DFT results

According to DFT (r2SCAN), a Zn atom (neighbours O at 1.91, 1.93 and 2.09 Å; H at 1.72 Å; nearest metal In at 3.16 Å; 1.72 Å from the defect) at an O vacancy holding one H (charge +1; as H on metal; the missing O was bonded to 2 In and 1 Zn; nearest metals Zn at 1.9 Å, In at 2.1 Å, In at 2.3 Å, Ga at 3.2 Å and Ga at 3.3 Å) in amorphous InGaZnO<sub>4</sub> generated with a cooling rate of 270 K/ps (remark: such values missed their lab check; a learned potential made the glass) has a ⁶⁷Zn NQCC (C_Q) of 17.3 MHz and an electric-field-gradient (EFG) asymmetry η of 0.62.